DFT results

a-In-Ga-O (cation ratio In:Ga = 1:5), O atom (of those within 4 Å) whose 1s level changes most at an O vacancy holding two H (charge 0) | HSE06 ΔSCF on r2SCAN geometries (remark: not checked against measurements; a learned potential made the glass; some sites include a lasting rearrangement of the glass) | ΔE_B(O 1s) relative to the O average in the defect-free film (mean of 8 sites): -0.24 eV | O 1s chemical shift with respect to the average O 1s binding energy in the defect-free film, lowest of 8 sites: -0.71 eV | highest O 1s core-level shift among 8 sites, relative to the mean O 1s binding energy of the defect-free film: 0.57 eV | 1σ width of the O 1s core-level shift (CLS) distribution for 8 sites: 0.45 eV
orthorhombic Hf0.5Zr0.5O2 between TiN(111) electrodes with 5.6 more O per nm², O atom (bonded to 2 Ti at 2.02 Å and 2 Zr at 2.08 to 2.80 Å; 2.3 Å from the defect's centre; 1.4 Å outside the electrode's outer plane that the polarization points away from) at interstitial F (2.1 Å into the orthorhombic Hf0.5Zr0.5O2 from the electrode's outer plane that the polarization points away from) in a stack | PBEsol ΔSCF on r2SCAN geometries (remark: atoms' shifts narrowly missed their lab check; one small model of the interface; the oxide has a head-to-head domain wall) | O 1s chemical shift relative to the same atom in the absence of the defect: -0.66 eV | initial-state contribution to the O 1s core-level shift relative to the same atom without the defect: -0.60 eV | O 1s ΔBE, final-state part (with defect minus without, same atom): -0.06 eV
monoclinic hafnium oxide, (Y_Hf–Ta_Hf) defect complex, charge 0, atom: O with 1 Ta at 1.91 Å, 1 Hf at 2.16 Å and 1 Y at 2.22 Å, 1.9 Å from the defect | r2SCAN ΔSCF (remark: such values missed their lab check) | O 1s core-level shift relative to the same site in the perfect crystal: 0.11 eV | O 1s binding energy minus its site-averaged value in the defect-free lattice: -0.13 eV | O 1s BE shift due to initial-state effects, relative to the same lattice site in the pristine bulk: 0.23 eV | core-hole screening component of the oxygen 1s XPS chemical shift vs. the same crystallographic site in the defect-free crystal: -0.12 eV
a-Ga-Zn-O (cation ratio Ga:Zn = 2:1), O atom (neighbours Ga at 1.84 Å (which has 3 O), Zn at 1.86 Å (3 O), Zn at 1.93 Å (4 O); 2.34 Å from the defect) at an O vacancy (charge 0; the missing O was bonded to 2 Ga and 1 Zn; nearest metals Ga at 1.5 Å, Ga at 1.6 Å, Zn at 2.4 Å, Zn at 3.1 Å and Ga at 3.2 Å) | HSE06 ΔSCF on r2SCAN geometries (remark: not checked against measurements; a learned potential made the glass) | O 1s core-level shift (CLS) from the mean O binding energy in the pristine film: -0.56 eV